| formula | symmetry | case | method | remark | surface energy [J/m²] |
|---|---|---|---|---|---|
| (100)-oriented GaNiZr4 surface | I422 | t_film = 10.0 Å | r2SCAN+rVV10 | - | 2.20 |
| NaTlO2 | I41/amd | (101) surface, 12.8 Å film | PBEsol | - | 0.52 |
| Mg2RhAu | Fm-3m | (110) surface, 6.7 Å film | MS1 | doubtful: it includes the strain energy of another functional's geometry | 1.32 |
| Sr3InAlSi2 | Imm2 | (100) surface, 8.5 Å film | LDA | doubtful: it includes the strain energy of another functional's geometry | 1.06 |
| (100)-oriented Y4AsTe3 surface | I4/mmm | t_film = 12.0 Å | r2SCAN | - | 0.44 |
| (100)-oriented GaLa5Se4 surface | I4/m | t_film = 19.2 Å | vdW-DF | doubtful: it includes the strain energy of another functional's geometry | 0.90 |
| (110)-oriented SnVS4 surface | Imma | t_film = 4.9 Å | HSE06 | doubtful: it includes the strain energy of another functional's geometry | 0.23 |
| (110)-oriented ReTl2Cl2Br4 surface | C2/m | t_film = 23.0 Å | PET-OMat-S (machine-learned potential) | not the ground state | 0.02 |
| (100)-oriented Al2CuAgSe4 surface | I-42m | t_film = 11.2 Å | r2SCAN+D3(BJ) | doubtful: it includes the strain energy of another functional's geometry | 1.13 |
| (11-20)-oriented CsO3Br surface | R3m | t_film = 6.4 Å | MACE-MPA-0 (machine-learned potential) | - | 0.17 |
| CrTiHfN3 | P3m1 | (11-20) surface, 9.2 Å film | PBEsol | not the ground state | 2.66 |
| (10-10)-oriented Al2CuRu3 surface | P-3m1 | t_film = 10.9 Å | HSE12s | doubtful: it includes the strain energy of another functional's geometry | 2.34 |
| (110)-oriented Ga5Zr3 surface | Cmcm | t_film = 11.0 Å | PBEsol | - | 1.82 |
| (0001)-oriented NbK2Cl6 surface | P-3m1 | t_film = 11.3 Å | r2SCAN+SOC | - | 0.06 |
| (001)-oriented cubic Zr2C surface | - | t_film = 9.3 Å | PET-OMat-S (machine-learned potential) | - | 1.50 |
| (100)-oriented Pt2GdSi2 surface | P4/nmm | t_film = 4.2 Å | r2SCAN | doubtful: it includes the strain energy of another functional's geometry | 1.48 |
| (100)-oriented BiTi2Zr2Sb surface | I4mm | t_film = 7.9 Å | r2SCAN | - | 1.59 |
| (10-10)-oriented Cu4Ti3Ge2 surface | P-62m | t_film = 15.9 Å | r2SCAN | - | 2.04 |
| (110)-oriented RuVNb4 surface | P4/mmm | t_film = 11.2 Å | BLYP | doubtful: it includes the strain energy of another functional's geometry | 1.71 |
| (010)-oriented AlPtY surface | Pnma | t_film = 4.4 Å | vdW-DF2 | doubtful: it includes the strain energy of another functional's geometry | 1.16 |
| (110)-oriented Sn3Au3Ca surface | P21/m | t_film = 8.0 Å | HSE06 | doubtful: it includes the strain energy of another functional's geometry | 0.54 |
| MgTl2Cl4 | C2/m | (110) surface, 10.8 Å film | vdW-DF-C09 | doubtful: it includes the strain energy of another functional's geometry | 0.39 |
| (010)-oriented NiPdTe surface | Pnma | t_film = 3.7 Å | TM | doubtful: it includes the strain energy of another functional's geometry | 1.02 |
| (101)-oriented Au4MnHf surface | P4/mmm | t_film = 9.6 Å | r2SCAN | doubtful: it includes the strain energy of another functional's geometry | 1.65 |